DFT results

We ran r2SCAN shifted to the HSE06 gap on rhombohedral O7PSc3 (R3m) and found that its refractive index at long wavelengths is 1.77, its electronic permittivity is 3.15, its refractive index at 589 nm is 1.80, its birefringence at long wavelengths is 0.001, its birefringence at 589 nm is 0.001 and its Abbe number is 49.
When orthorhombic BaCd2S3 (Cmc2_1) is calculated with r2SCAN+rVV10 shifted to the HSE06 gap, the refractive index at long wavelengths is 2.18, the electronic permittivity is 4.74, the refractive index at 589 nm is 2.30, the birefringence at long wavelengths is 0.045, the birefringence at 589 nm is 0.040 and the onset of direct absorption at 1 per μm is 2.77 eV.
We ran r2SCAN shifted to the HSE06 gap+SOC on tetragonal Cs2S4U (I4/mmm) and found that its refractive index at long wavelengths is 2.62, its electronic permittivity is 6.85, its refractive index at 589 nm is 2.63, its birefringence at long wavelengths is 0.329, its birefringence at 589 nm is 0.278 and its onset of direct absorption at 1 per μm is 1.07 eV.
When orthorhombic BrCl2O2Rb7 (Imm2) is calculated with r2SCAN+rVV10 shifted to the HSE06 gap, the refractive index at long wavelengths is 1.63, the electronic permittivity is 2.64, the refractive index at 589 nm is 1.71, the birefringence at long wavelengths is 0.019, the birefringence at 589 nm is 0.035 and the onset of direct absorption at 1 per μm is 2.30 eV.
We ran r2SCAN+U shifted to the HSE06 gap on double perovskite Ca2FeO6W and found that its refractive index at long wavelengths is 2.21, its electronic permittivity is 4.89, its refractive index at 589 nm is 2.38, its birefringence at long wavelengths is 0.082, its birefringence at 589 nm is 0.184 and its onset of direct absorption at 1 per μm is 2.32 eV.
We ran r2SCAN+U shifted to the HSE06 gap on Na2LiCrF6 (P21/c) and found that its refractive index at long wavelengths is 1.45, its electronic permittivity is 2.09, its refractive index at 589 nm is 1.46, its birefringence at long wavelengths is 0.003, its birefringence at 589 nm is 0.003 and its Abbe number is 77.
We ran r2SCAN shifted to the HSE06 gap on monoclinic CoCsHfS3 (P2_1/m) and found that its refractive index at long wavelengths is 2.60, its electronic permittivity is 6.74, its refractive index at 589 nm is 2.64, its birefringence at long wavelengths is 0.540, its birefringence at 589 nm is 0.577 and its onset of direct absorption at 1 per μm is 1.36 eV.
When monoclinic C10H19Br2N3 (P2_1) is calculated with r2SCAN+rVV10 shifted to the HSE06 gap, the refractive index at long wavelengths is 1.68, the electronic permittivity is 2.84, the refractive index at 589 nm is 1.72, the birefringence at long wavelengths is 0.068, the birefringence at 589 nm is 0.076 and the Abbe number is 28.
We ran r2SCAN+U shifted to the HSE06 gap on rhombohedral FeLiO6Sr3 (R-3c) and found that its refractive index at long wavelengths is 2.20, its electronic permittivity is 4.84, its refractive index at 589 nm is 2.38, its birefringence at long wavelengths is 0.029, its birefringence at 589 nm is 0.047 and its Abbe number is 6.7.
We ran r2SCAN+rVV10 shifted to the HSE06 gap on triclinic C11H16ClNO2 (P-1) and found that its refractive index at long wavelengths is 1.69, its electronic permittivity is 2.86, its refractive index at 589 nm is 1.72, its birefringence at long wavelengths is 0.219, its birefringence at 589 nm is 0.246 and its Abbe number is 29.
We ran r2SCAN+U shifted to the HSE06 gap on orthorhombic F8SrTl2U (Pmmm) and found that its refractive index at long wavelengths is 1.66, its electronic permittivity is 2.75, its refractive index at 589 nm is 1.68, its birefringence at long wavelengths is 0.022, its birefringence at 589 nm is 0.026 and its Abbe number is 44.
When huntite-type B4Ga3O12Y is calculated with r2SCAN shifted to the HSE06 gap, the refractive index at long wavelengths is 1.77, the electronic permittivity is 3.13, the refractive index at 589 nm is 1.79, the birefringence at long wavelengths is 0.062, the birefringence at 589 nm is 0.065 and the Abbe number is 67.